First-principles data

r2SCAN+rVV10 run on SnCaSe2 (space group No. 123), Sn-119 Moessbauer spectrometry finished: nuclear quadrupole splitting of Sn = -0.05 mm/s, main component V_zz of the EFG tensor at Sn = 0.63 ×10²¹ V/m²